Computed values

[r²SCAN+rVV10] W (110), bare, reaction Mo(C6H6)2 → C12H11Mo* + H* (by C-H scission), simulation cell cross-section 1.13 nm² (remark: crowded by its periodic images): Bader charge of the reacting W atom at the transition state = 0.30 e, Bader charge of the reacting C atom at the transition state = -0.47 e, Bader charge of the reacting H atom at the transition state = -0.16 e